First-principles data

V_N near the HfO₂/GaN(0001) interface, in GaN, 4.1 Å from interface 1 (GaN (0001), Ga face, against HfO₂), 4 Ga neighbours by TASK (remark: one site in one model; the same calculation in HSE06 missed its lab check) => thermodynamic charge-state transition energy (+3/+1) from the valence band top of GaN 0.05 eV, thermodynamic charge-state transition energy (+1/-1) from the valence band top of GaN 2.58 eV
gas-phase dissociation Nb(SiMe3)Cl4⁺ (rearranged) → Nb(SiMe3)Cl3 + Cl⁺ by ωB97M-V//ωB97X-D3(BJ) (remark: not checked against measurements) => dissociation energy (T = 0 K) 9.66 eV
2H-WS₂, interstitial H atom complexed with a missing W atom (Hᵢ–v_W), 2H polytype, at the measured lattice, charge 0, Cs symmetry, local vibrational mode: the 3rd highest of 3, a bend or wag of H across its bond to S by DFT (PBEsol) => harmonic vibrational frequency 620 1/cm
h-BN (space group No. 194), C incorporated on the N sublattice complexed with Be incorporated on the B sublattice (CN–BeB), at the measured lattice, charge 0, spin 1, about C2v symmetry, nucleus: B with 3 N at 1.44 to 1.45 Å, 3.74 Å from the atom with the most spin, mean of 2 alike by HSE06 hybrid DFT (remark: the ground state is unsure) => e²qQ/h for ¹¹B 3.70 MHz, EFG asymmetry parameter η 0.07, Voronoi atomic spin population ρ 0.008 electrons, PAW-sphere s spin population of the atom 0.002 electrons, site-projected net spin of p character (PAW sphere) 0.005 electrons